Q: What does LAK on r2SCAN geometries give for an O atom (bonded to 3 In and 1 Zn; to 3 In without the defect; 2.71 Å from the defect) at an O vacancy holding two H (charge 0; as two H on metals; the missing O was bonded to 2 In and 2 Zn; nearest metals Zn at 1.9 Å, In at 2.4 Å, Zn at 2.6 Å, In at 2.8 Å and Zn at 3.0 Å) in amorphous oxide of In and Zn in the atomic ratio 1:2 (remark: such values missed their lab check; a learned potential made the glass; the sign means little, as η is near 1)?
A: The ¹⁷O C_Q is -3.40 MHz.